Within RPBE//rev-vdW-DF2, hexagonal tantalum disilicide is found to have a heat of formation of -0.45 eV/atom. Experimentally, it has a formation enthalpy of -28.5 kcal/mol (hexagonal, 298 K).